First-principles data

* Na3ReO4 (Imm2): PBEsol density ρ 4.220 g/cm3, avg. NN distance r_NN 2.004 Å, lattice parameter a 6.290 Å, cell length b 8.256 Å, length of lattice vector c 4.838 Å, d_avg (Na site to first-shell neighbours) 2.330 Å
* SrSnOSe2 (P2_12_12_1): r2SCAN density ρ 4.624 g/cm3, avg. NN distance r_NN 2.277 Å, lattice parameter a 4.728 Å, cell length b 8.624 Å, length of lattice vector c 13.40 Å, mean distance between the tin site and the 2 closest atoms 1.997 Å
* PdTe (Fm-3m): r2SCAN density ρ 8.991 g/cm3, avg. NN distance r_NN 2.785 Å, lattice parameter a 5.571 Å, smallest separation between any palladium atom and another atom 2.785 Å; vs measured: PdTe (kotulskite, nickeline type, P63/mmc): density 9.18 g/cm³
* TiPt2Se5Te (Cm): r2SCAN+rVV10 density ρ 7.538 g/cm3, avg. NN distance r_NN 2.514 Å, lattice parameter a 6.283 Å, cell length b 10.98 Å, length of lattice vector c 6.452 Å, conventional unit cell angle β 108.1 degrees